Computed values

Calculations on the reaction MoOBr2* → MoBr2* + O* on Mo(110) with r²SCAN+rVV10//rev-vdW-DF2 (remark: the same calculation in rev-vdW-DF2 missed its lab check; the saddle has no imaginary mode on a rigid slab; the barrier may be too low, as DFT didn't follow the whole path) yield an activation barrier from the adsorbed reactant of 0.00 eV. With rev-vdW-DF2, we obtain for the reaction PtF3(a) → PtF2(a) + F(a) on PtSi(011), Si termination, b < a < c axis convention (remark: this method missed its lab check) an activation barrier from the adsorbed reactant of 0.01 eV. With rev-vdW-DF2, we obtain for breakdown of CHCHCHCHCHC already adsorbed on N/Ti-terminated TiN(100) into CHCHCH* and CHCHC* (remark: this method missed its lab check; the saddle has no imaginary mode on a rigid slab) an activation barrier from the adsorbed reactant of 1.82 eV. With r²SCAN+rVV10//rev-vdW-DF2, we obtain for the reaction BOCH(CH2N(CH3)2)(CH3)* → dmap* + B* on Ni(111) (dmap: 1-dimethylamino-2-propoxide) (remark: the same calculation in rev-vdW-DF2 missed its lab check) an activation barrier from the adsorbed reactant of 2.18 eV. Calculations on the MoSi2(112) surface reaction cyclo[CH2CH2CH2CH2CHCH]* → cyclo[CH2CH2CH2CHCHCH]* + H* (tetragonal crystal structure, silicon termination) with rev-vdW-DF2 (remark: this method missed its lab check) yield an activation barrier from the adsorbed reactant of 0.79 eV and an energy of the transition state relative to the gas-phase reactant of -0.49 eV. With rev-vdW-DF2, we obtain for Al(CH3)2* dissociation into Al(CH3)* and CH3* on Ru(10-11) (remark: this method missed its lab check) an activation barrier from the adsorbed reactant of 0.02 eV. With r²SCAN+rVV10//rev-vdW-DF2, we obtain for Al(CH3)ClF* → Al(CH3)Cl* + F* on the Al-terminated RuAl(100) surface (remark: the same calculation in rev-vdW-DF2 missed its lab check) an activation barrier from the adsorbed reactant of 1.21 eV and an energy of the transition state relative to the gas-phase reactant of -1.33 eV. Calculations on the elementary step NiHCl* → NiCl* + H* at the Al/Ni-terminated (110) surface of NiAl with r²SCAN+rVV10//rev-vdW-DF2 (remark: the same calculation in rev-vdW-DF2 missed its lab check) yield an activation barrier from the adsorbed reactant of 0.33 eV.